First-principles data

compound, symmetry, case, method, remark, result
BiGa, P4/nmm, -, GGA-PBE, -, average DOS within approximately ±0.2 eV of the Fermi level 0.322 states/eV per atom; Fermi-surface average of vF 6.406 10⁵ m/s
Nb2CN, P3m1, "(11-20) facet, film 6.5 angstroms in thickness", GGA-PBEsol, -, average DOS within approximately ±0.2 eV of the Fermi level 0.541 states/eV per atom
Ti2Mo2CN, I-4m2, -, r²SCAN, -, average DOS within approximately ±0.2 eV of the Fermi level 0.801 states/eV per atom
MoTi, Cmmm, "(010) facet, film 7.0 angstroms in thickness", GGA-PBEsol, -, average DOS within approximately ±0.2 eV of the Fermi level 1.296 states/eV per atom
IrRu, -, "(110)-oriented film, t_film ≈ 8 Å, surface ∥ parent {100}_cubic, outermost Ir → Ag", GGA-PBEsol, -, average DOS within approximately ±0.2 eV of the Fermi level 1.221 states/eV per atom
HfN, P63/mmc, "(10-10) surface, 13.6 Å film", AM05, -, average DOS within approximately ±0.2 eV of the Fermi level 0.332 states/eV per atom
NiAs, -, "(11-20) film, about 7 Å thick, with Cr for the outermost Ni", PW91, -, average DOS within approximately ±0.2 eV of the Fermi level 0.976 states/eV per atom; DOS spin polarization near EF -15.03 %; largest local spin magnetic moment μ_spin 2.857 μB
Hf3Ge2, P4/mbm, "(100) facet, film 10.8 angstroms in thickness", GGA-PBEsol, -, average DOS within approximately ±0.2 eV of the Fermi level 0.892 states/eV per atom
ZnSiCS, R3m, "two-dimensional crystal, layer number N = 1", vdW-DF-C09, -, average DOS within approximately ±0.2 eV of the Fermi level 0.252 states/eV per atom
GeO2, -, "(001)-oriented film, thickness of about 7 Å, with substitution of the outermost Ge by W", GGA-PBEsol, -, average DOS within approximately ±0.2 eV of the Fermi level 0.285 states/eV per atom
blue gold (In2Au), -, "(111) facet, film 3.8 angstroms in thickness", PBE+D3(BJ), doubtful, average DOS within approximately ±0.2 eV of the Fermi level 0.421 states/eV per atom
tetragonal rutile VO2, -, "(100) facet, film 4.6 angstroms in thickness", GGA-PBE, -, average DOS within approximately ±0.2 eV of the Fermi level 0.405 states/eV per atom; DOS spin polarization near EF 99.98 %; largest local spin magnetic moment μ_spin 0.796 μB
gamma-MoC, P-6m2, -, r²SCAN, -, average DOS within approximately ±0.2 eV of the Fermi level 0.196 states/eV per atom; Fermi-surface average of vF 5.790 10⁵ m/s
Zr2CS MAX phase, P6_3/mmc, "(11-20) facet, film 6.8 angstroms in thickness", r2SCAN+rVV10, -, average DOS within approximately ±0.2 eV of the Fermi level 0.523 states/eV per atom
ZrCuSiAs, P4/nmm, -, RPBE, -, average DOS within approximately ±0.2 eV of the Fermi level 0.177 states/eV per atom
NbTiO4, P-42_1m, "(100) facet, film 4.8 angstroms in thickness", GGA-PBE, -, average DOS within approximately ±0.2 eV of the Fermi level 0.519 states/eV per atom; DOS spin polarization near EF 48.60 %; largest local spin magnetic moment μ_spin 0.260 μB
Mo, -, "(001) facet, film 6.3 angstroms in thickness", GGA-PBE, -, average DOS within approximately ±0.2 eV of the Fermi level 1.260 states/eV per atom
TaGe2, P6_222, "(0001) facet, film 11.2 angstroms in thickness", MS2, -, average DOS within approximately ±0.2 eV of the Fermi level 0.704 states/eV per atom
Co2CaAs2, I4/mmm, "(101) facet, film 7.5 angstroms in thickness", r²SCAN, -, average DOS within approximately ±0.2 eV of the Fermi level 0.740 states/eV per atom; DOS spin polarization near EF -1.76 %; largest local spin magnetic moment μ_spin 1.170 μB
AgCa, Cmcm, -, GGA-PBEsol, -, average DOS within approximately ±0.2 eV of the Fermi level 0.589 states/eV per atom; Fermi-surface average of vF 5.598 10⁵ m/s
rock-salt InN, Fm-3m, "(001) facet, film 4.6 angstroms in thickness", WC, -, average DOS within approximately ±0.2 eV of the Fermi level 0.097 states/eV per atom
B2 AlRu, -, -, GGA-PBEsol, -, average DOS within approximately ±0.2 eV of the Fermi level 0.785 states/eV per atom; Fermi-surface average of vF 5.629 10⁵ m/s
PdCoAs, Pnma, "(010) facet, film 3.7 angstroms in thickness", GGA-PBE, -, average DOS within approximately ±0.2 eV of the Fermi level 0.912 states/eV per atom
Co, Fm-3m, "(111) facet, film 12.0 angstroms in thickness", GGA-PBEsol, -, average DOS within approximately ±0.2 eV of the Fermi level 0.946 states/eV per atom; DOS spin polarization near EF -67.76 %; largest local spin magnetic moment μ_spin 1.699 μB
Ti2Mo5, C2/m, "(100) surface, 9.8 Å film", r²SCAN, -, average DOS within approximately ±0.2 eV of the Fermi level 0.866 states/eV per atom
ReMoTa2S8, Cm, "two-dimensional crystal, layer number N = 1", r2SCAN+rVV10, -, average DOS within approximately ±0.2 eV of the Fermi level 0.321 states/eV per atom
NiCoGe2Si2, R-3m, "(11-20) facet, film 3.9 angstroms in thickness", GGA-PBEsol, -, average DOS within approximately ±0.2 eV of the Fermi level 0.457 states/eV per atom
ZrHf, -, "(11-20)-oriented film, thickness of about 8 Å, with substitution of the outermost Hf by Al", DFT-LDA, -, average DOS within approximately ±0.2 eV of the Fermi level 1.302 states/eV per atom
Sn2CuAu, Pnnm, "(001) facet, film 4.4 angstroms in thickness", GGA-PBE, doubtful, average DOS within approximately ±0.2 eV of the Fermi level 0.562 states/eV per atom
TiZrGe2Si2, C2, "(100) facet, film 10.9 angstroms in thickness", optB86b-vdW, -, average DOS within approximately ±0.2 eV of the Fermi level 0.496 states/eV per atom
AuNi, P4/mmm, -, GGA-PBE, -, average DOS within approximately ±0.2 eV of the Fermi level 1.251 states/eV per atom; Fermi-surface average of vF 2.778 10⁵ m/s; DOS spin polarization near EF -64.61 %; largest local spin magnetic moment μ_spin 0.339 μB
TiGeSi, C2/c, "(001) facet, film 6.5 angstroms in thickness", r²SCAN, -, average DOS within approximately ±0.2 eV of the Fermi level 0.869 states/eV per atom